Computed values

Crystal & System & Theory & Wiberg bond order from V to the ligand's alcohol O & Lowest Wiberg bond order from V to the ligand's carboxyl O & Highest Wiberg bond order from V to the ligand's carboxyl O & Wiberg bond order from V to oxo & Wiberg bond order from V to water \\
\hline
[VO(C₆H₅O₇)(H₂O)₂]⁻ anion in water & distorted octahedral, doublet, ligand bound by 1 alcohol O and 2 carboxyl O, protonated at carboxyl O; ligand, in any protonation state: citrate & ωB97M-V/SMD//B3LYP-D4 with no outer waters & 0.57 & 0.23 & 0.45 & 1.98 & 0.27 \\